DFT results

When VPt4 (I4/m) is calculated with DFT (r2SCAN), the crystal density is 18.61 g cm⁻³, the formation energy ΔE_cp relative to the most competing phases is 51 meV/atom, the cohesion energy is 5.87 eV/atom and the DOS at E_F is 1.11 per eV per atom.

We ran DFT (r2SCAN) on CoIr₃ (I4/mmm) and found that its crystal density is 19.46 g cm⁻³, its formation energy ΔE_cp relative to the most competing phases is 3 meV/atom, its cohesion energy is 6.52 eV/atom and its DOS at E_F is 0.73 per eV per atom.

We ran DFT (r2SCAN) on K₆MnS₄ (P6₃mc) and found that its crystal density is 2.15 g cm⁻³, its formation energy ΔE_cp relative to the most competing phases is -13 meV/atom and its cohesion energy is 3.15 eV/atom.

We ran DFT (r2SCAN) on CoAuSe₄ (P2/m) and found that its crystal density is 7.43 g cm⁻³, its formation energy ΔE_cp relative to the most competing phases is 88 meV/atom, its cohesion energy is 3.17 eV/atom and its DOS at E_F is 0.07 per eV per atom.

We ran DFT (r2SCAN) on Ta₅N₆ (P6₃/mcm) and found that its crystal density is 13.53 g cm⁻³, its formation energy ΔE_cp relative to the most competing phases is 18 meV/atom, its cohesion energy is 7.54 eV/atom and its DOS at E_F is 0.35 per eV per atom.

We ran DFT (r2SCAN) on Sc₅Ir₁₉P₁₂ (P6̄2m) and found that its crystal density is 13.31 g cm⁻³, its formation energy ΔE_cp relative to the most competing phases is 40 meV/atom, its cohesion energy is 6.27 eV/atom and its DOS at E_F is 0.38 per eV per atom.

When Sr₂Ru₃O₈ (C2/m) is calculated with r2SCAN+U, the crystal density is 5.57 g cm⁻³ and the formation energy ΔE_cp relative to the most competing phases is -6 meV/atom.

When MgRh₆Ge₃P (P6̄m2) is calculated with DFT (r2SCAN), the crystal density is 9.14 g cm⁻³, the formation energy ΔE_cp relative to the most competing phases is 29 meV/atom, the cohesion energy is 5.11 eV/atom and the DOS at E_F is 0.38 per eV per atom.

When V5SiC2 (I4/mcm) is calculated with DFT (r2SCAN), the crystal density is 6.01 g cm⁻³, the formation energy ΔE_cp relative to the most competing phases is 16 meV/atom, the cohesion energy is 6.02 eV/atom and the DOS at E_F is 0.39 per eV per atom.

When Ta₂Cr₃B₄ (P2₁/c) is calculated with DFT (r2SCAN), the crystal density is 10.48 g cm⁻³, the formation energy ΔE_cp relative to the most competing phases is -13 meV/atom, the cohesion energy is 6.29 eV/atom and the DOS at E_F is 0.49 per eV per atom.

We ran DFT (r2SCAN) on SrNbO₃ (Pnma) and found that its crystal density is 5.80 g cm⁻³, its formation energy ΔE_cp relative to the most competing phases is -1 meV/atom, its cohesion energy is 6.45 eV/atom and its DOS at E_F is 0.26 per eV per atom.

When NdOsBr (P3̄m1) is calculated with vdW-DF-cx, the crystal density is 8.28 g cm⁻³, the formation energy ΔE_cp relative to the most competing phases is 21 meV/atom and the DOS at E_F is 0.45 per eV per atom.

We ran DFT (r2SCAN) on Th₅AsP₄ (Immm) and found that its crystal density is 8.80 g cm⁻³, its formation energy ΔE_cp relative to the most competing phases is 5 meV/atom, its cohesion energy is 6.32 eV/atom and its DOS at E_F is 0.61 per eV per atom.

When Mn2AlGe (I4mm) is calculated with DFT (r2SCAN), the crystal density is 5.60 g cm⁻³, the formation energy ΔE_cp relative to the most competing phases is 119 meV/atom, the cohesion energy is 3.60 eV/atom and the DOS at E_F is 0.28 per eV per atom.

In the lab, CuCr2O4 (I41/amd) shows a density of 5.4 g/cm³ (tetragonal, 298 K). When CuCr₂O₄ (I4₁/amd) is calculated with r2SCAN+U+rVV10, the crystal density is 5.44 g cm⁻³ and the formation energy ΔE_cp relative to the most competing phases is 10 meV/atom.

We ran DFT (r2SCAN) on Zr2TaC2 (C2/c) and found that its crystal density is 8.71 g cm⁻³, its formation energy ΔE_cp relative to the most competing phases is 48 meV/atom, its cohesion energy is 7.73 eV/atom and its DOS at E_F is 0.32 per eV per atom.

When YMgIn (P-62m) is calculated with r2SCAN+rVV10, the crystal density is 5.02 g cm⁻³, the formation energy ΔE_cp relative to the most competing phases is -85 meV/atom, the cohesion energy is 3.46 eV/atom and the DOS at E_F is 0.13 per eV per atom.

When L12 Mn₃Ge is calculated with DFT (r2SCAN), the crystal density is 7.11 g cm⁻³, the formation energy ΔE_cp relative to the most competing phases is 23 meV/atom and the DOS at E_F is 0.55 per eV per atom.

When CaZrN₂ (R3̄m) is calculated with DFT (r2SCAN), the crystal density is 4.98 g cm⁻³, the formation energy ΔE_cp relative to the most competing phases is -158 meV/atom and the cohesion energy is 6.10 eV/atom.

We ran r2SCAN+rVV10 on CaLaCr₂O₆ (Pmn2₁) and found that its crystal density is 5.72 g cm⁻³, its formation energy ΔE_cp relative to the most competing phases is 3 meV/atom and its cohesion energy is 6.11 eV/atom.

We ran DFT (r2SCAN) on CeThN₂ (R3̄m) and found that its crystal density is 9.73 g cm⁻³, its formation energy ΔE_cp relative to the most competing phases is 0 meV/atom, its cohesion energy is 6.61 eV/atom and its DOS at E_F is 0.54 per eV per atom.

When MnCoAl5 (P4/mmm) is calculated with DFT (r2SCAN), the crystal density is 4.01 g cm⁻³, the formation energy ΔE_cp relative to the most competing phases is 47 meV/atom, the cohesion energy is 3.98 eV/atom and the DOS at E_F is 0.28 per eV per atom.

We ran DFT (r2SCAN) on Mn₅ZnGa₄ (P4/mmm) and found that its crystal density is 7.26 g cm⁻³, its formation energy ΔE_cp relative to the most competing phases is 11 meV/atom, its cohesion energy is 3.09 eV/atom and its DOS at E_F is 0.48 per eV per atom.

We ran r2SCAN+U+rVV10 on Ra₂Ag₂O₅ (Pna2₁) and found that its crystal density is 7.37 g cm⁻³ and its formation energy ΔE_cp relative to the most competing phases is 50 meV/atom.